First-principles data

Au2SnSb (space group R3m) / MACE-MPA-0 (machine-learned potential) / bulk modulus B 67 GPa
Cd4ZnS3Te2 (space group R3m) / Stillinger-Weber (force field) / bulk modulus B 61 GPa
SrMgCo2Si2 (space group P-3m1) / HSEsol (remark: doubtful) / bulk modulus B 57 GPa
NaLiIn2O4 (space group I-4) / PBEsol / bulk modulus B 67 GPa
YGaTe2 (space group Amm2) / r2SCAN / bulk modulus B 55 GPa
AlInSSe2 (space group Cc) / BEEF-vdW / bulk modulus B 22 GPa
Mg2LaCdP3 (space group P63/mmc) / HSE06 / bulk modulus B 66 GPa
Lu2AlSn3O6 (space group C2/m) / r2SCAN / bulk modulus B 127 GPa